Simulation summary

Crystal & Space group & System & Theory & Remark & Result \\
\hline
Bi2CdK2Sn & P3m1 & in the K2PbSnBi2 lattice & optB86b-vdW & - & electronic density of states near the Fermi level (within about 0.2 eV) 0.317 states/eV per atom \\
AlPt2SrTi & I-4m2 & - & WC & - & electronic density of states near the Fermi level (within about 0.2 eV) 1.054 states/eV per atom \\
GeNa2SnZn2 & P-6m2 & - & r2SCAN & doubtful & electronic density of states near the Fermi level (within about 0.2 eV) 0.372 states/eV per atom \\
BaLa3 & P4/mmm & - & LAK & - & electronic density of states near the Fermi level (within about 0.2 eV) 1.436 states/eV per atom; mean Fermi speed 3.037 10⁵ m/s \\
AuNi2PtSi2 & P3m1 & - & HSEsol & - & electronic density of states near the Fermi level (within about 0.2 eV) 0.290 states/eV per atom \\
HfSiTi & P4/nmm & - & WC & - & electronic density of states near the Fermi level (within about 0.2 eV) 0.839 states/eV per atom \\
MnNb2Ta & Immm & in the HfNb2Mn lattice & r2SCAN+rVV10 & - & electronic density of states near the Fermi level (within about 0.2 eV) 0.588 states/eV per atom; mean Fermi speed 5.092 10⁵ m/s \\
GeRu2SiY & I4mm & - & PBEsol & - & electronic density of states near the Fermi level (within about 0.2 eV) 0.540 states/eV per atom; G_VRH 72.58 GPa; Young's modulus (Voigt–Reuss–Hill average) 188.4 GPa; second-order elastic constant C11 247.0 GPa; second-order elastic constant C12 112.3 GPa; second-order elastic constant C13 113.0 GPa \\
AsAu & P4/nmm & - & rev-vdW-DF2 & doubtful & electronic density of states near the Fermi level (within about 0.2 eV) 0.285 states/eV per atom; mean Fermi speed 6.882 10⁵ m/s \\
Fe2MnTi3 & P4/mmm & - & r2SCAN+SOC & - & electronic density of states near the Fermi level (within about 0.2 eV) 0.397 states/eV per atom; maximum site-projected spin moment 1.422 μ_B; maximum magnitude of the site-projected orbital moment 0.012 μ_B \\
InMg2SnSr & I4mm & +1.8% shear deformation between [110] and [001] & PBEsol & - & electronic density of states near the Fermi level (within about 0.2 eV) 0.264 states/eV per atom; strain-induced change in total energy 0.895 meV atom⁻¹; tangential stress 0.577 GPa \\
TiRhNi2 & I4/mmm & on the lattice of TiRhCu2 & LDA & - & electronic density of states near the Fermi level (within about 0.2 eV) 1.251 states/eV per atom; mean Fermi speed 1.812 10⁵ m/s; spin polarization P close to the Fermi level -19.32 %; maximum site-projected spin moment 0.312 μ_B \\
NbPt2 & P6/mmm & at a pressure of 12 GPa & PBEsol & - & electronic density of states near the Fermi level (within about 0.2 eV) 1.144 states/eV per atom; mean Fermi speed 4.392 10⁵ m/s \\
CCu2V2 & R-3m & - & r2SCAN+D3(BJ)-ATM & - & electronic density of states near the Fermi level (within about 0.2 eV) 0.738 states/eV per atom \\
Al3PtTi2 & R-3m & - & vdW-DF-cx & - & electronic density of states near the Fermi level (within about 0.2 eV) 0.964 states/eV per atom \\
ZrIrZnIn & F-43m & +1% uniaxial strain along [110] & optB88-vdW & - & electronic density of states near the Fermi level (within about 0.2 eV) 0.271 states/eV per atom; mean Fermi speed 2.726 10⁵ m/s; strain-induced change in total energy 0.076 meV atom⁻¹; uniaxial stress (tension positive) 0.203 GPa \\
NiPdSn4 & P4/mmm & - & LDA (VWN) & - & electronic density of states near the Fermi level (within about 0.2 eV) 0.455 states/eV per atom \\
Ag2Au3 & C2/m & (001)-plane biaxial strain: -2.4% & HSE06 & - & electronic density of states near the Fermi level (within about 0.2 eV) 0.221 states/eV per atom; mean biaxial stress (tension positive) -3.872 GPa \\
BNbSe & R-3m & uniaxially strained by +1.5% along [1-100], zero transverse strain & rev-vdW-DF2 & - & electronic density of states near the Fermi level (within about 0.2 eV) 0.232 states/eV per atom \\
TiZnZr4 & P4/mmm & - & r2SCAN & - & electronic density of states near the Fermi level (within about 0.2 eV) 1.183 states/eV per atom; direction-averaged Drude plasma frequency 3.865 eV; in-plane Drude plasma frequency 4.248 eV; Drude plasma frequency for light polarized along c 2.951 eV; mean ρ_0 × λ over crystal directions 11.42 10⁻¹⁶ Ω m²; in-plane ρλ product 9.062 10⁻¹⁶ Ω m² \\
D022 VPd3 & I4/mmm & +2% biaxial strain in the (001) plane & vdW-DF2 & - & electronic density of states near the Fermi level (within about 0.2 eV) 1.041 states/eV per atom; mean Fermi speed 2.534 10⁵ m/s; spin polarization P close to the Fermi level 53.15 %; maximum site-projected spin moment 1.059 μ_B; strain-induced change in total energy 6.572 meV atom⁻¹; mean biaxial stress (tension positive) 3.064 GPa \\
ordered Si0.5Ge0.375Sn0.125 & Cm & (001)-plane biaxial strain: -3% & WC & - & electronic density of states near the Fermi level (within about 0.2 eV) 0.072 states/eV per atom \\
ordered NiTe0.25S0.75 & Pm & - & HSE06 & - & electronic density of states near the Fermi level (within about 0.2 eV) 0.493 states/eV per atom \\
CaInZn3 & I4mm & in the BaZn3In lattice & r2SCAN & - & electronic density of states near the Fermi level (within about 0.2 eV) 0.439 states/eV per atom \\